Simulation summary

[PBEsol] HfPd2Cu [P4/mmm]: D(E) averaged from about 0.2 eV below to about 0.2 eV above EF = 0.892 states/eV per atom, mean Fermi velocity ⟨vF⟩ = 2.595 10⁵ m/s
[r²SCAN] NiAuSb4 [P4/mmm]: D(E) averaged from about 0.2 eV below to about 0.2 eV above EF = 0.399 states/eV per atom
[r²SCAN] Ba2HfGeO6 [P4/mmm]: formation energy from the elements = -3.08 eV atom⁻¹
[PBEsol] Co4PtNiAl2 [Cmmm]: formation energy from the elements = -0.29 eV atom⁻¹
[LDA] SbCl5 [P21/c], under an applied pressure of 4 GPa: calculated minimum direct band gap = 1.147 eV
[HSE06] Ge2Si [I4/mmm], started as I4/mmm: calculated band gap = 0.00 eV
[r²SCAN+rVV10] Zn8Te3Se5 [Cm]: formation energy from the elements = -0.58 eV atom⁻¹
[r²SCAN+D3(BJ)] C10H12N2O4 [P-1]: orientationally averaged effective hole mass (harmonic average) = 1.868 m₀